Relaxed structures from a DFT study of interstitial H near the interface of amorphous HfO2 on amorphous In2O3

They can include metastable forms and reference structures, such as a clean host or a free molecule. Learned potentials proposed many of the starting structures, and made any amorphous part.

A periodic cell (HHf80In104O316, charge +1), relaxed in HSE06:
501
Lattice="11 11 0 -11 11 0 0 0 26.2338" pbc="T T T"
O -0.128 9.501 0.024
O -0.124 20.496 0.033
Hf -3.28 8.116 0.244
Hf 7.723 8.11 0.246
O -1.477 7.163 0.296
O 5.783 9.444 0.305
O -5.211 9.452 0.303
O -1.476 18.158 0.292
O -0.003 4.542 0.427
Hf -5.417 5.503 0.361
O 0.001 15.546 0.417
Hf -5.404 16.495 0.365
O 3.89 6.436 0.523
O 3.882 17.447 0.535
In 1.801 5.67 0.551
In -1.169 11.236 0.629
In 9.828 11.23 0.632
O -9.95 11.851 0.577
O 1.05 11.858 0.57
In 1.8 16.678 0.578
O 7.739 11.845 0.74
O -3.262 11.852 0.743
O 2.717 3.67 0.999
O 2.725 14.669 1.001
O -8.262 9.71 1.104
O 2.721 9.718 1.093
In 4.19 8.308 1.334
In 0.769 2.892 1.423
In -6.782 8.307 1.371
In -5.266 11.344 1.405
In 5.739 11.339 1.406
In 0.771 13.9 1.425
O -4.459 7.111 1.636
O 6.567 7.084 1.631
O -7.209 12.285 1.612
O 3.795 12.28 1.614
O -2.342 9.324 1.7
O 8.653 9.328 1.697
O -1.089 1.956 1.912
In -0.263 8.325 1.903
O -1.084 12.955 1.912
In -0.262 19.324 1.91
O 1.515 7.232 2.038
In -3.044 13.835 2.046
In 7.957 13.857 2.049
O -5.413 15.605 2.141
O 5.593 15.608 2.134
O 1.515 18.226 2.074
In -8.884 11.163 2.456
In 2.115 11.164 2.452
O -4.874 13.018 2.639
O 6.131 13.023 2.628
In -6.792 14.077 2.707
In 4.214 14.074 2.706
O 1.04 4.773 2.927
O 1.031 15.747 2.908
O -2.684 4.711 3.024
O -2.684 15.68 3.024
O 0.232 10.154 3.089
O 0.232 21.155 3.091
O 1.37 1.96 3.298
O 4.195 7.606 3.321
O -5.334 10.217 3.262
O 5.671 10.223 3.269
O 1.372 12.952 3.296
In -4.403 5.905 3.443
O -6.789 7.596 3.355
In -3.511 9.207 3.361
In 7.499 9.214 3.368
In -4.381 16.899 3.438
In -0.813 5.326 3.643
In -0.813 16.322 3.625
In 2.372 6.451 3.745
O -0.941 18.423 3.737
O -0.892 7.437 3.771
In 2.376 17.456 3.788
In -0.703 1.444 3.936
In -0.693 12.433 3.936
O -2.727 12.986 4.107
O 8.268 13.019 4.11
O 3.505 4.53 4.185
O 3.508 15.521 4.178
O -3.766 7.558 4.469
O 7.208 7.568 4.475
O -8.309 10.578 4.51
O 2.689 10.562 4.51
In -4.638 11.957 4.567
In 6.368 11.977 4.562
O -6.637 13.029 4.646
In 1.593 3.612 4.671
O 4.38 13.027 4.653
In 1.594 14.613 4.664
O -0.548 3.424 4.763
In -6.766 9.073 4.848
In 4.243 9.068 4.82
O -0.547 14.412 4.774
In 0.821 9.586 5.049
O -3.083 10.418 4.973
O 7.917 10.45 4.964
In 0.824 20.598 5.055
O 2.249 8.018 5.28
O 2.26 19.044 5.297
O -4.55 5.017 5.417
O -4.546 16.01 5.405
In -2.657 3.581 5.544
In -2.658 14.566 5.522
O 1.295 5.569 5.61
In -1.993 7.52 5.629
O 1.296 16.584 5.577
In -2.007 18.509 5.631
O -0.274 0.471 5.697
O -1.719 5.492 5.724
O -0.284 11.45 5.696
O -1.74 16.483 5.678
In -6.163 14.726 5.799
In 4.819 14.744 5.811
O -5.884 10.721 6.149
In -7.775 11.895 6.124
In 3.221 11.884 6.118
O 5.106 10.699 6.153
O -4.289 13.397 6.204
O 6.711 13.404 6.215
O 1.837 13.525 6.413
O 1.839 2.577 6.459
O -0.574 8.883 6.519
O -0.617 19.887 6.459
O -6.318 7.943 6.611
O 4.663 7.908 6.58
In -1.986 10.539 6.68
In 9.023 10.54 6.673
In 2.705 6.649 6.893
In -0.219 15.949 7.03
In 2.637 17.718 6.989
In -0.203 4.955 7.079
In 6.068 6.341 7.12
In -4.941 6.357 7.135
O 4.236 5.196 7.219
O -3.335 7.845 7.186
O 7.627 7.861 7.18
O 4.212 16.23 7.225
O -1.337 3.115 7.424
O -6.767 13.358 7.449
O 4.223 13.359 7.45
O -1.343 14.117 7.433
In 0.354 1.567 7.533
In 0.344 12.589 7.526
O -9.086 10.904 7.572
O 1.887 10.881 7.588
In 5.766 9.334 7.824
In -4.98 12.36 7.833
In 6.011 12.355 7.828
In -5.254 9.341 7.864
O -3.577 10.759 8.076
O 7.43 10.763 8.067
O 1.59 15.998 8.145
O 1.64 5.097 8.189
O -0.898 17.434 8.341
O -0.781 6.5 8.403
O -0.868 11.122 8.4
O 10.156 11.082 8.398
In 2.97 3.585 8.537
O 1.897 7.766 8.544
O -3.671 5.157 8.599
In 0.352 9.303 8.582
In 2.989 14.601 8.557
O -3.71 16.155 8.604
O 1.691 18.664 8.554
In 0.386 20.242 8.588
O 4.729 10.942 8.946
O -6.269 10.945 8.954
In -2.674 7.159 9.083
O -5.021 7.659 9.086
O 5.928 7.665 9.066
In -2.707 18.155 9.083
H 2.571 7.949 9.222
In -2.314 3.424 9.332
In -2.287 14.492 9.348
O 1.535 2.138 9.362
O 1.535 13.144 9.357
O 6.638 13.385 9.547
In -8.308 11.311 9.554
In 2.692 11.332 9.552
O -4.378 13.39 9.556
O -1.414 8.884 9.708
In 0.725 17.033 9.735
O -1.42 19.851 9.701
In 0.7 5.904 9.847
O -0.518 4.217 9.92
In -2.359 10.809 10.023
In 8.653 10.771 10.012
O -0.525 15.319 9.984
O 4.036 4.195 10.172
O 4.076 15.176 10.181
In -4.975 15.481 10.153
In 6.058 15.498 10.152
O 1.462 9.877 10.342
O -9.588 9.94 10.387
O -1.697 1.763 10.631
O -1.702 12.802 10.623
O -4.324 9.997 10.822
O 6.673 9.99 10.808
In -5.369 11.815 10.78
In 5.63 11.804 10.774
In 0.352 2.795 11.118
O 3.49 7.46 11.107
In -5.329 7.985 11.134
In 5.653 8.005 11.111
In 0.392 13.879 11.113
O -3.05 7.28 11.161
O -3.082 18.301 11.161
O -3.168 4.24 11.291
O -7.332 12.066 11.265
O 3.667 12.056 11.269
O -3.203 15.259 11.303
O 3.573 18.424 11.253
O 0.444 7.16 11.443
O 0.453 18.159 11.444
O 1.646 4.778 11.544
O 1.672 15.78 11.523
O -5.256 5.894 11.707
O 5.7 5.924 11.682
In -1.322 8.266 11.831
In -1.315 19.257 11.822
In 1.988 19.592 11.85
In 3.641 5.443 11.939
In 1.95 8.605 11.92
In 3.661 16.416 11.953
O -2.012 10.265 12.099
O 8.983 10.253 12.094
In -2.715 13.589 12.421
In 8.27 13.57 12.425
O -4.293 12.215 12.46
O 6.699 12.197 12.458
In -3.333 5.853 12.723
In -3.358 16.878 12.715
O 1.117 1.726 12.777
O -0.782 3.667 12.84
O 1.111 12.736 12.761
In -7.832 13.147 12.947
O -0.778 14.684 12.854
In 0.216 5.495 13.017
In 3.161 13.146 12.951
In 0.23 16.513 12.97
O 5.782 8.665 13.134
O -6.59 14.73 13.107
O 4.419 14.713 13.116
O -5.196 8.666 13.151
In -3.913 10.278 13.16
In 7.09 10.261 13.162
O 0.189 9.03 13.302
O 0.179 20.017 13.314
O -1.506 6.769 13.408
O -1.516 17.767 13.395
O -7.901 9.083 13.529
O 3.11 9.089 13.541
In -0.825 10.787 13.714
In 10.173 10.774 13.71
O -1.737 12.602 14.014
O 9.265 12.593 14.014
O 3.943 6.128 14.128
O 7.18 14.443 14.166
O -3.819 14.454 14.172
O 3.989 17.1 14.168
O 1.479 4.098 14.298
O 1.499 15.092 14.286
Hf 0.16 13.669 14.546
Hf 0.155 2.654 14.554
O -4.261 5.978 14.57
O -7.316 11.994 14.578
O 3.687 11.994 14.582
O -4.305 16.998 14.551
Hf -6.5 8.112 14.709
Hf 4.509 8.113 14.718
O -2.209 9.35 14.668
O 8.772 9.351 14.659
O 0.798 6.517 14.764
In -8.764 10.451 14.779
In 2.245 10.46 14.802
Hf -5.604 15.31 14.796
Hf 5.395 15.318 14.802
O 0.796 17.504 14.752
O 0.509 0.558 15.132
O -4.104 11.335 15.13
O 6.892 11.338 15.13
O 0.513 11.565 15.128
Hf -0.543 7.989 15.182
Hf -0.539 18.984 15.159
Hf 2.435 5.533 15.529
Hf 2.435 16.528 15.529
Hf -3.058 13.209 15.618
Hf 7.941 13.207 15.62
O -1.323 3.606 15.654
O 1.187 8.9 15.732
O -1.32 14.602 15.661
O 1.181 19.898 15.732
O -4.807 8.416 15.784
O 6.211 8.428 15.774
O 3.587 3.876 15.914
O 3.589 14.871 15.923
O -7.151 9.773 16.06
O 3.858 9.77 16.066
Hf -6.078 11.624 16.198
Hf 4.93 11.632 16.201
O -1.789 6.513 16.267
O 3.349 7.228 16.326
O -5.105 13.601 16.259
O 5.899 13.601 16.265
O -1.802 17.501 16.253
O 3.335 18.232 16.321
Hf -3.864 6.823 16.443
Hf -3.861 17.823 16.439
Hf -2.942 10.058 16.506
Hf 8.053 10.051 16.501
O 0.922 2.46 16.576
O -1.848 11.796 16.567
O 9.15 11.793 16.567
O 0.926 13.461 16.576
O -5.303 5.349 16.698
O -5.299 16.346 16.688
O -0.998 9.287 16.905
O -1.008 20.275 16.895
Hf -1.614 4.718 17.28
Hf -1.615 15.716 17.281
Hf 0.103 0.815 17.407
O 1.76 5.079 17.381
Hf 2.27 8.564 17.38
Hf 0.106 11.819 17.408
O 1.76 16.079 17.381
Hf 2.264 19.565 17.377
O -2.97 3.22 17.478
O -4.753 10.717 17.478
O 6.248 10.718 17.48
O -2.973 14.219 17.479
Hf 2.574 3.147 17.643
O -7.351 12.169 17.621
O 3.652 12.17 17.624
Hf 2.576 14.148 17.644
O -3.22 8.362 17.76
O 7.774 8.357 17.762
O -9.523 10.434 17.916
O 1.487 10.437 17.907
Hf -4.766 14.984 18.001
Hf 6.237 14.985 18.005
O 0.669 7.498 18.113
O 0.667 18.497 18.118
O -3.362 5.606 18.245
O -3.366 16.607 18.241
O -6.601 14.438 18.561
O 4.402 14.436 18.566
O -0.385 4.455 18.771
Hf -1.071 8.611 18.84
O -2.518 10.364 18.815
O 8.485 10.361 18.815
O -0.385 15.456 18.774
Hf -1.073 19.612 18.835
O 1.498 1.706 18.943
O 1.499 12.705 18.945
O -0.919 1.564 19.039
O -0.918 12.566 19.038
Hf -4.434 9.672 19.132
Hf 6.567 9.673 19.133
O -7.823 9.071 19.186
O 3.178 9.073 19.186
Hf 1.207 5.837 19.355
O -5.175 7.847 19.395
O 5.824 7.85 19.394
Hf -8.081 11.17 19.383
Hf 2.922 11.172 19.383
Hf 1.208 16.838 19.358
O 2.135 3.911 19.638
O 3.13 6.307 19.575
O 2.135 14.911 19.64
O 3.132 17.305 19.579
O -1.977 7.204 19.913
O -6.031 10.727 19.923
O 4.97 10.729 19.923
O -1.973 18.202 19.911
Hf 0.239 2.94 20.135
Hf 0.241 13.942 20.136
O -4.872 15.459 20.083
O 6.129 15.461 20.087
Hf -3.871 6.395 20.226
Hf -3.868 17.395 20.221
O -0.509 9.91 20.263
O -0.509 20.906 20.265
Hf -2.047 11.584 20.434
Hf 8.954 11.58 20.435
Hf -6.987 7.697 20.514
Hf 4.014 7.696 20.512
Hf -6.907 14.661 20.532
Hf 4.093 14.662 20.535
O 0.462 7.439 20.617
O -3.785 12.789 20.62
O 7.217 12.789 20.62
O 0.467 18.435 20.626
O -7.336 12.698 20.797
O 3.663 12.698 20.801
O -3.803 10.23 21.062
O 7.199 10.231 21.063
O 0.279 4.908 21.172
O -9.077 10.75 21.218
O 1.923 10.751 21.217
O 0.279 15.909 21.176
O -1.395 2.455 21.348
O -2.576 5.125 21.293
O -1.396 13.456 21.347
O -2.578 16.126 21.291
O -5.538 6.66 21.506
O 5.463 6.657 21.499
Hf -5.362 11.766 21.549
Hf 5.641 11.766 21.55
Hf 0.836 9.096 21.737
Hf 0.837 20.094 21.742
Hf -1.106 6.525 21.843
Hf -3.566 14.489 21.846
Hf 7.437 14.487 21.849
Hf -1.105 17.524 21.844
O 1.103 2.471 21.994
O 3.199 4.706 21.985
O -3.206 7.566 22.028
O 2.76 8.084 22.038
O 1.102 13.47 21.995
O 3.2 15.708 21.987
O -3.206 18.567 22.025
O 2.763 19.081 22.044
O -5.626 13.843 22.15
O 5.376 13.842 22.152
O -1.671 11.104 22.385
O 9.329 11.103 22.386
O -0.997 8.505 22.648
O -0.995 19.503 22.65
O -6.737 10.93 22.744
O 4.263 10.927 22.743
Hf -8.51 12.073 22.817
Hf 2.492 12.075 22.814
Hf -2.956 9.544 22.898
Hf 8.046 9.542 22.9
Hf 1.323 4.443 23.004
Hf 1.324 15.443 23.009
O -4.557 4.79 23.194
O 0.685 6.463 23.156
O -4.559 15.79 23.193
O 0.684 17.462 23.167
Hf -0.759 1.768 23.286
Hf -0.759 12.77 23.284
Hf -4.564 6.814 23.383
Hf 6.433 6.815 23.378
O -4.215 11.312 23.526
O 6.785 11.312 23.527
O -2.784 13.763 23.515
O 8.218 13.763 23.518
O -4.855 8.843 23.637
O 6.145 8.844 23.636
Hf -6.573 15.399 23.635
Hf 4.428 15.399 23.636
O 1.13 9.029 23.833
O -10.164 11.588 23.826
O 0.837 11.59 23.828
O -7.989 13.817 23.827
O 3.012 13.817 23.827
O 1.131 20.026 23.839
O -1.719 6.242 23.928
O 4.52 6.446 23.944
O -1.722 17.241 23.926
O -0.227 3.633 24.003
Hf 2.591 7.31 24.002
O -0.23 14.633 24.001
O 4.527 17.444 23.961
Hf 2.594 18.307 24.01
O 2.49 5.217 24.502
O 2.495 16.217 24.502
Hf -5.982 10.301 24.552
Hf 5.019 10.303 24.55
Hf -0.54 7.859 24.699
Hf -0.537 18.855 24.702
O -2.432 8.984 24.809
O 8.572 8.983 24.81
O -7.507 8.926 24.924
O 3.489 8.925 24.927
O -7.846 11.45 24.879
O 3.157 11.453 24.874
O -1.628 12.105 25.02
O 9.375 12.104 25.023
Hf 7.451 12.749 25.111
Hf -3.551 12.751 25.107
In -1.565 4.695 25.325
In -1.566 15.697 25.325
O -4.127 6.563 25.407
O -4.134 17.566 25.4
Hf -9.241 10.135 25.538
Hf 1.75 10.148 25.526
O -6.004 14.893 25.524
O 4.998 14.893 25.525
O 1.246 7.314 25.592
O -5.498 12.115 25.602
O 5.503 12.113 25.604
O 1.253 18.318 25.605
In 3.576 13.249 25.892
In -7.426 13.25 25.89
O -3.115 3.563 26.198
O -3.122 14.567 26.196

A periodic cell (HHf80In104O316, charge -1), relaxed in HSE06:
501
Lattice="11 11 0 -11 11 0 0 0 26.2338" pbc="T T T"
O -0.127 9.498 0.023
O -0.122 20.496 0.032
Hf -3.291 8.128 0.242
Hf -5.484 5.545 0.332
Hf 5.528 5.539 0.342
O -1.488 7.177 0.301
Hf 7.714 8.122 0.258
O -5.212 9.477 0.28
O 5.782 9.474 0.293
O -1.486 18.175 0.31
O -0.015 4.542 0.402
O -0.019 15.542 0.417
O 3.83 6.481 0.541
O 3.824 17.493 0.525
In 1.765 5.691 0.626
In -1.17 11.233 0.64
In 9.836 11.234 0.633
O -9.948 11.856 0.565
O 1.046 11.856 0.563
In 1.762 16.693 0.643
O -3.264 11.839 0.737
O 7.745 11.826 0.721
O 2.709 3.683 0.99
O 2.71 14.68 0.983
O -8.244 9.726 1.103
O 2.739 9.723 1.104
In 0.763 2.898 1.408
In -6.756 8.326 1.41
In 4.233 8.328 1.398
In -5.274 11.362 1.397
In 5.734 11.367 1.389
In 0.763 13.889 1.401
O -4.549 7.178 1.622
O 6.453 7.154 1.619
O -7.215 12.305 1.611
O 3.786 12.297 1.601
O -2.368 9.33 1.701
O 8.631 9.322 1.723
O -1.095 1.964 1.903
In -0.294 8.343 1.915
O -1.104 12.965 1.908
In -0.288 19.344 1.928
In -3.055 13.873 2.033
In 7.966 13.9 2.006
O 1.484 7.261 2.081
O -5.43 15.634 2.109
O 5.551 15.658 2.105
O 1.5 18.276 2.084
In -8.893 11.174 2.454
In 2.111 11.175 2.46
O -4.877 13.038 2.621
O 6.132 13.078 2.568
In -6.793 14.101 2.701
In 4.204 14.094 2.687
O -2.688 4.794 2.871
O 1.014 4.779 2.886
O -2.691 15.768 2.885
O 1.036 15.789 2.889
O 0.187 10.2 3.061
O 0.207 21.186 3.081
O -5.371 10.234 3.244
O 1.353 1.974 3.283
O 5.647 10.293 3.27
O 1.36 12.978 3.273
In -4.407 5.926 3.414
O -6.828 7.611 3.388
O 4.169 7.652 3.385
In -3.54 9.244 3.368
In 7.457 9.272 3.396
In -4.399 16.918 3.422
In -0.841 5.345 3.6
In -0.837 16.311 3.589
In 2.342 6.498 3.798
O -0.931 7.452 3.756
In 2.328 17.498 3.809
O -0.896 18.417 3.754
In -0.72 1.476 3.941
In -0.722 12.468 3.935
O -2.754 13.086 4.116
O 8.257 13.114 4.071
O 3.493 4.55 4.164
O 3.496 15.512 4.163
O -3.791 7.58 4.45
O 7.233 7.58 4.427
O -8.342 10.612 4.511
O 2.629 10.621 4.519
In 6.38 12.057 4.516
In 1.591 3.633 4.642
In -4.658 12.01 4.577
O 4.407 13.013 4.637
In 1.588 14.625 4.65
O -6.624 13.064 4.652
O -0.55 3.455 4.772
O -0.539 14.433 4.755
In -6.809 9.103 4.864
In 4.151 9.094 4.905
O -3.111 10.505 4.939
In 0.754 9.627 5.031
O 7.872 10.542 4.965
In 0.776 20.643 5.063
O 2.168 8.083 5.287
O 2.212 19.09 5.31
O -4.56 5.024 5.384
O -4.562 16.029 5.393
In -2.673 3.588 5.586
O -1.765 5.496 5.641
O 1.294 5.598 5.568
In -2.027 7.523 5.64
In -2.677 14.582 5.602
O -1.732 16.464 5.64
O 1.316 16.6 5.577
In -1.993 18.496 5.611
O -0.339 0.491 5.699
O -0.317 11.496 5.698
In -6.19 14.773 5.819
In 4.803 14.772 5.787
In -7.787 11.918 6.133
O -5.924 10.727 6.153
In 3.203 11.921 6.156
O 6.718 13.392 6.209
O 4.89 10.591 6.331
O -4.3 13.406 6.256
O 1.815 2.557 6.402
O 1.819 13.55 6.418
O -0.672 8.928 6.452
O -0.657 19.924 6.458
O 4.508 7.837 6.622
O -6.373 7.973 6.627
In 8.941 10.541 6.723
In -2.026 10.567 6.673
In -0.229 4.952 6.989
In 2.598 6.726 6.989
In -0.206 15.972 7.007
In 2.635 17.764 6.997
In -4.975 6.385 7.121
In 6.03 6.415 7.142
O 7.67 7.752 7.126
O -3.414 7.896 7.152
O 4.194 16.28 7.194
O 4.201 5.204 7.254
O -1.355 3.142 7.438
O 4.254 13.453 7.396
In 0.342 1.585 7.522
O -6.795 13.372 7.459
O -1.332 14.15 7.455
O -9.09 10.929 7.599
In 0.341 12.596 7.552
O 1.855 10.943 7.668
In -5.299 9.381 7.872
In -5.007 12.408 7.907
In 6.06 12.435 7.899
O 1.561 5.023 8.14
O -3.613 10.788 8.07
O 1.59 16.019 8.15
In 4.967 9.339 8.162
O 7.464 10.893 8.152
O -0.969 6.419 8.284
O -0.911 17.431 8.326
O -0.902 11.137 8.396
O 10.177 11.109 8.409
O 1.587 7.684 8.527
In 2.983 3.643 8.555
O -3.725 5.214 8.582
In 0.393 9.346 8.595
In 2.996 14.616 8.552
O -3.704 16.135 8.622
O 1.671 18.709 8.553
In 0.386 20.308 8.591
O -6.295 10.985 9.014
In -2.742 7.209 9.062
O -5.048 7.714 9.099
O 5.985 7.705 9.072
O 4.709 11.36 9.091
In -2.73 18.218 9.05
H 3.541 9.183 9.257
O 1.522 2.186 9.358
In -2.291 3.515 9.361
O 1.527 13.187 9.384
In -2.275 14.557 9.372
In -8.329 11.374 9.598
O -4.396 13.383 9.641
O 6.695 13.501 9.603
In 0.642 6.085 9.68
O -1.432 8.881 9.67
In 2.654 11.351 9.701
In 0.704 17.08 9.701
O -1.433 19.887 9.682
O -0.55 4.373 10.019
In -2.386 10.821 9.999
In 8.598 10.835 9.987
O -0.535 15.391 10.057
O 4.059 4.198 10.188
O 4.077 15.231 10.164
In -4.955 15.49 10.175
In 6.065 15.541 10.163
O -9.601 9.982 10.423
O 1.277 10.02 10.504
O -1.652 1.827 10.65
O -1.683 12.832 10.628
O -4.32 10.032 10.835
O 6.576 10.055 10.911
In -5.413 11.83 10.888
In 5.56 11.939 10.935
In 0.372 2.89 11.094
In 5.662 8.019 11.144
In 0.374 13.893 11.105
O -3.067 7.345 11.163
In -5.323 8.038 11.152
O -3.075 18.331 11.155
O -3.154 4.313 11.331
O -7.42 7.449 11.257
O 3.568 7.405 11.293
O -7.388 12.132 11.346
O -3.173 15.27 11.333
O 0.469 7.156 11.429
O 0.467 18.172 11.429
O 3.571 12.153 11.457
O 1.676 4.718 11.562
O 1.692 15.75 11.563
O -5.257 5.941 11.71
O 5.735 5.912 11.71
In -1.29 8.285 11.786
In 2.007 8.603 11.839
In -1.308 19.285 11.784
In 3.676 16.433 11.947
In 2.003 19.61 11.852
In 3.66 5.402 11.961
O 9.018 10.291 12.045
O -1.958 10.289 12.058
In -2.716 13.594 12.441
In 8.314 13.634 12.438
O -4.246 12.181 12.512
O 6.776 12.239 12.513
O 0.969 1.597 12.741
In -3.329 5.922 12.72
O 0.936 12.601 12.736
In -3.343 16.911 12.711
O -0.747 3.688 12.889
In 0.233 5.518 12.934
O -0.755 14.692 12.896
In 0.214 16.524 12.911
In -7.951 13.22 13.045
In 3.02 13.292 13.118
O -6.562 14.697 13.122
O 4.47 14.726 13.113
O -5.178 8.702 13.179
O 5.829 8.651 13.194
In -3.79 10.255 13.224
In 7.159 10.262 13.17
O 0.19 9.057 13.291
In -0.481 11.014 13.284
In 10.466 10.997 13.328
O 0.197 20.066 13.273
O -1.485 6.804 13.376
O -1.496 17.807 13.371
O -7.896 9.091 13.544
O 3.103 9.088 13.539
O -1.724 12.562 14.013
O 9.282 12.577 14.015
O 3.991 6.08 14.173
O -3.811 14.451 14.184
O 7.216 14.484 14.195
O 1.642 14.879 14.229
O 3.976 17.101 14.152
O 1.606 3.937 14.251
Hf 0.136 2.659 14.603
O -4.271 6.022 14.557
O -7.355 12.009 14.613
O 3.639 12.029 14.638
Hf 0.117 13.655 14.605
O -4.252 16.988 14.567
O 0.786 6.445 14.726
Hf -6.489 8.103 14.702
Hf 4.508 8.098 14.703
O -2.283 9.267 14.687
O 8.744 9.283 14.666
O 0.777 17.411 14.715
In -8.763 10.43 14.829
In 2.249 10.436 14.824
Hf -5.594 15.319 14.8
Hf 5.422 15.331 14.795
O 0.505 0.543 15.128
Hf -0.557 8.038 15.104
O 6.895 11.341 15.134
O 0.511 11.551 15.121
Hf -0.565 19.024 15.103
O -4.101 11.347 15.156
Hf 2.432 5.507 15.518
Hf 2.438 16.506 15.507
Hf -3.061 13.2 15.617
Hf 7.943 13.199 15.612
O -1.306 3.622 15.668
O 1.195 8.846 15.72
O -1.319 14.628 15.664
O 1.191 19.822 15.712
O -4.852 8.404 15.839
O 6.154 8.393 15.838
O 3.607 3.868 15.943
O 3.616 14.877 15.935
O -7.151 9.755 16.076
O 3.86 9.758 16.071
Hf -6.071 11.618 16.198
Hf 4.933 11.622 16.198
O -1.768 6.525 16.259
O 3.325 7.195 16.322
O -5.097 13.592 16.275
O 5.909 13.595 16.265
O -1.766 17.525 16.26
O 3.327 18.19 16.316
Hf -3.844 6.838 16.431
Hf -3.848 17.827 16.432
Hf -2.911 10.069 16.482
Hf 8.087 10.06 16.463
O 0.91 2.439 16.605
O -1.852 11.824 16.591
O 9.143 11.816 16.587
O 0.901 13.448 16.606
O -5.276 5.356 16.69
O -5.285 16.349 16.695
O -0.957 9.358 16.901
O -0.96 20.347 16.894
Hf -1.604 4.738 17.286
Hf -1.607 15.738 17.29
Hf 0.093 0.766 17.393
O 1.746 5.058 17.37
Hf 2.267 8.532 17.379
Hf 0.097 11.768 17.393
O 1.749 16.06 17.361
Hf 2.266 19.527 17.378
O -2.96 3.234 17.47
O -4.748 10.706 17.478
O 6.262 10.706 17.47
O -2.963 14.233 17.474
Hf 2.582 3.128 17.643
O -7.332 12.162 17.634
O 3.675 12.167 17.638
Hf 2.582 14.131 17.64
O 7.827 8.366 17.749
O -3.173 8.369 17.754
O -9.483 10.415 17.875
O 1.521 10.421 17.883
Hf -4.757 14.984 17.998
Hf 6.246 14.988 17.992
O 0.664 7.489 18.139
O 0.663 18.487 18.14
O -3.352 5.616 18.244
O -3.353 16.613 18.246
O -6.591 14.432 18.566
O 4.409 14.441 18.559
O -0.385 4.447 18.783
Hf -1.085 8.61 18.811
O -2.514 10.365 18.825
O 8.492 10.36 18.823
O -0.383 15.447 18.781
Hf -1.089 19.609 18.808
O 1.513 12.677 18.95
O -0.904 1.538 19.039
O 1.51 1.671 18.954
O -0.901 12.538 19.043
Hf -4.424 9.664 19.119
Hf 6.582 9.662 19.112
O -7.822 9.044 19.19
O 3.182 9.047 19.192
Hf 1.212 5.823 19.363
O -5.159 7.834 19.393
O 5.843 7.833 19.392
Hf -8.073 11.147 19.374
Hf 2.931 11.151 19.372
Hf 1.211 16.823 19.363
O 2.141 3.892 19.632
O 3.139 6.29 19.577
O 2.142 14.894 19.627
O 3.138 17.292 19.574
O -1.956 7.191 19.911
O -6.026 10.706 19.922
O 4.98 10.707 19.916
O -1.957 18.192 19.913
Hf 0.251 2.918 20.124
Hf 0.253 13.918 20.126
O -4.859 15.452 20.087
O 6.144 15.45 20.082
Hf -3.855 6.387 20.224
Hf -3.856 17.388 20.229
O -0.496 9.879 20.253
O -0.494 20.876 20.252
Hf -2.039 11.572 20.434
Hf 8.963 11.568 20.432
Hf -6.978 7.678 20.519
Hf 4.024 7.679 20.517
Hf -6.896 14.643 20.531
Hf 4.106 14.643 20.526
O -3.777 12.775 20.616
O 7.226 12.772 20.613
O 0.494 7.405 20.652
O 0.495 18.402 20.655
O -7.326 12.68 20.796
O 3.677 12.681 20.793
O -3.801 10.218 21.061
O 7.202 10.213 21.059
O 0.292 4.891 21.175
O -9.064 10.725 21.219
O 1.936 10.728 21.217
O 0.292 15.889 21.175
O -1.386 2.442 21.339
O -2.565 5.115 21.294
O -1.386 13.444 21.343
O -2.564 16.114 21.296
O -5.526 6.646 21.515
O 5.474 6.65 21.517
Hf -5.354 11.748 21.544
Hf 5.648 11.746 21.54
Hf 0.847 9.076 21.741
Hf 0.847 20.073 21.744
Hf -1.093 6.514 21.844
Hf -3.555 14.474 21.841
Hf 7.446 14.473 21.836
Hf -1.092 17.511 21.847
O 1.111 2.45 21.988
O 3.212 4.697 21.976
O -3.197 7.56 22.02
O 1.111 13.451 21.988
O 3.213 15.694 21.971
O -3.195 18.556 22.027
O 2.778 8.055 22.055
O -5.615 13.829 22.147
O 5.388 13.828 22.142
O 2.778 19.052 22.058
O -1.662 11.087 22.381
O 9.341 11.084 22.379
O -0.989 8.494 22.652
O -6.729 10.917 22.741
O 4.273 10.918 22.739
O -0.989 19.492 22.655
Hf -8.499 12.057 22.809
Hf 2.499 12.056 22.808
Hf -2.953 9.533 22.892
Hf 8.049 9.53 22.895
Hf 1.333 4.43 23.002
Hf 1.334 15.429 23.002
O -4.542 4.772 23.192
O 0.671 6.44 23.182
O -4.546 15.774 23.194
O 0.674 17.437 23.181
Hf -0.747 1.751 23.274
Hf -0.751 12.752 23.28
Hf -4.534 6.795 23.389
Hf 6.463 6.797 23.394
O -4.209 11.293 23.521
O 6.795 11.29 23.519
O -2.773 13.742 23.506
O 8.228 13.737 23.498
O -4.849 8.824 23.639
O 6.149 8.826 23.637
Hf -6.566 15.391 23.63
Hf 4.437 15.389 23.624
O 1.137 9.007 23.842
O -10.153 11.567 23.818
O 0.844 11.571 23.82
O -7.984 13.807 23.818
O 3.021 13.804 23.814
O 1.135 20.002 23.848
O -1.745 6.242 23.925
O -1.738 17.235 23.932
O -0.223 3.617 23.989
O 4.553 6.429 23.996
Hf 2.6 7.292 24.026
O -0.219 14.616 23.997
O 4.558 17.427 23.996
Hf 2.6 18.287 24.031
O 2.508 5.208 24.48
O 2.513 16.204 24.474
Hf -5.976 10.29 24.554
Hf 5.023 10.29 24.552
Hf -0.54 7.85 24.707
Hf -0.541 18.846 24.712
O -2.435 8.981 24.807
O 8.562 8.974 24.813
O -7.508 8.923 24.919
O 3.493 8.921 24.924
O -7.84 11.446 24.876
O 3.159 11.444 24.873
O -1.616 12.085 25.017
O 9.391 12.085 25.009
Hf -3.541 12.732 25.103
Hf 7.464 12.724 25.093
In -1.569 4.68 25.297
In -1.572 15.675 25.308
O -4.118 6.552 25.421
O -4.118 17.553 25.422
Hf -9.234 10.132 25.536
Hf 1.761 10.134 25.536
O -6.017 14.901 25.526
O 4.984 14.903 25.523
O 1.242 7.299 25.605
O -5.499 12.124 25.588
O 5.504 12.123 25.581
O 1.239 18.288 25.608
In -7.431 13.255 25.886
In 3.572 13.253 25.88
O -3.099 3.53 26.153
O -3.106 14.53 26.167
